Computed values

formula, space group, system, method, remark, result, measured
MgZn, -, "film, in (100) orientation,, t_film ≈ 8 Å, surface ∥ parent {11-20}_hex", PBE, -, D(E) averaged from about 0.2 eV below to about 0.2 eV above E_F 0.403 states/eV per atom, -
YSeH, P-6m2, "(11-20) surface, 9.5 Å film", LAK, -, VBM depth below vacuum 5.09 eV, -
NaSbTe₂, No. 12, -, MACE-MPA-0+D3(BJ) (machine-learned potential), -, volume 30.2 Å3/atom, -
beta-gallium(II) sulfide, -, "mercury dopant on a gallium site, with 25% mercury", WC, doubtful, total spin magnetic moment of the cell 0.188 μ_B; largest single-site spin moment (m_max) 0.184 μ_B, -
Nb₆AlIn, No. 200, -, PBE, -, D(E) averaged from about 0.4 eV below to about 0.4 eV above E_F 1.252 states/eV per atom, -
AlIn₃Ga₄O₁₂, No. 164, -, MACE-MPA-0 (machine-learned potential), -, ΔH_f -1.99 eV atom⁻¹, -
magnesium oxide, No. 216, -, LDA, -, unit cell dimension a 4.524 Å; crystal density 2.891 g/cc; mean nearest-neighbour (NN) spacing 1.959 Å; minimum nearest-neighbour distance 1.959 Å, "MgO (periclase, Fm-3m): density = 3.58 g/cm³ (298 K)"
boron arsenide, No. 119, "neutral oxygen at an interstitial site, biaxially strained by -0.8% in the (001) plane, cell of 32 atoms", PBE, -, calculated largest energy gap near the Fermi level 1.013 eV; calculated energy of the lowest unoccupied state relative to the highest occupied state 1.013 eV, undoped BAs (F-43m): band gap = 1.8 eV (approximate value)
Zn2GaAl3O8, R-3m, -, PBEsol, -, unit cell dimension a 5.750 Å; lattice constant c 14.24 Å, -
GaAsP₂, No. 8, -, PBE0@PBE, -, calculated bandgap 1.14 eV, -
AgBiSCl₂, No. 63, "(100) surface plane, 4.0 Å thick film", PBE0@PBE, -, calculated bandgap 3.93 eV, -
CdSnAsP, No. 24, -, r2SCAN, -, volume 26.9 Å3/atom, -
PtSeTe, No. 164, "(10-10) surface plane, 17.0 Å thick film", r2SCAN, doubtful: it includes the strain energy of another functional's geometry, surface energy per unit area 0.66 J m⁻², -
CaGa₂P₂, No. 194, -, PET-MAD-S 1.6+D3(BJ) (machine-learned potential), -, ΔH_f -0.83 eV atom⁻¹, -
W₃Se₄S₂, -, nanosheet, rev-vdW-DF2, -, CBM depth below vacuum 3.80 eV, -
Bi₂Sb₄Se₂Te₇, No. 1, "neutral tellurium vacancy defect (site 2 of 7), relative to the pure elements, supercell of 30 atoms", r2SCAN+rVV10, doubtful: it includes the strain energy of another functional's geometry, formation enthalpy 1.47 eV, -
Pt₃LiPd, No. 10, -, PET-OMat-S (machine-learned potential), -, volume 14.9 Å3/atom, -
Mg₃NP, No. 62, -, PBE, -, harmonic mean of the directional hole effective masses 0.294 m_e; G_H 68.18 GPa; VRH Young's modulus 163.1 GPa, -
Mg₂SSe, No. 160, -, HSE06@PBE, -, calculated minimum vertical band gap 3.794 eV, -
cesium hexafluorogermanate, No. 225, -, PBE0@PBE, -, calculated minimum vertical band gap 9.090 eV, -
Nb₂AlC MAX phase, No. 194, "neutral aluminum vacancy defect, 32-atom supercell", PBE, -, D(E) averaged from about 0.4 eV below to about 0.4 eV above E_F 0.456 states/eV per atom, -
NiAgAl₂, No. 166, "(11-20) surface plane, 4.2 Å thick film", PBEsol, -, D(E) averaged from about 0.2 eV below to about 0.2 eV above E_F 0.696 states/eV per atom, -
LaLuAl₂O₆, No. 146, -, vdW-DF-C09, doubtful, harmonic mean of the directional hole effective masses 0.943 m_e, -
Al2AsPO8, I-4, -, PBEsol, -, calculated largest energy gap near the Fermi level 4.663 eV; calculated energy of the lowest unoccupied state relative to the highest occupied state 4.663 eV, -
Hf2Zr2CN3, Cmmm, -, PBE+SOC, doubtful: it includes the strain energy of another functional's geometry, ΔH_f -1.55 eV atom⁻¹, -
CuAl₄, No. 71, "(001) surface plane, 14.0 Å thick film", PET-MAD-S 1.6 (machine-learned potential), -, surface energy per unit area 1.18 J m⁻², -
half-Heusler lithium zinc phosphide, -, "(110) surface plane, 18.3 Å thick film", r2SCAN+D3(BJ), -, calculated minimum vertical band gap 1.711 eV, -
tungsten dinitride, No. 194, "(11-20) surface plane, 5.8 Å thick film", PBE, doubtful: it includes the strain energy of another functional's geometry, surface energy per unit area 3.38 J m⁻², -
B27 titanium monosilicide, -, -, MACE-MPA-0 (machine-learned potential), -, volume 14.7 Å3/atom, -
Ag₆InSn, No. 25, "magnesium dopant on an indium site, 1 out of 4", LDA, doubtful: it includes the strain energy of another functional's geometry, energy of substitution -0.88 eV, -
HfSn₂GeO₈, No. 35, "bismuth dopant on a tin site (site 1 of 2), 1 out of 4", PW91, doubtful, total spin magnetic moment of the cell 0.169 μ_B; largest single-site spin moment (m_max) 0.031 μ_B, -
Sb4Se3Te3, -, "Bi substituting for Se (site 3 of 3) in a sheet, 1 in 6", LDA, doubtful, work function 5.23 eV, -